[hybrid DFT (HSE06)] Zr3RhN (#63), (110)-oriented surface, 6.2 Å film: E_vac − EF = 2.97 eV
[DFT (PBEsol)] Ca3Sn (#194), (0001)-oriented surface, 5.6 Å film: E_surf = 0.74 J/m^2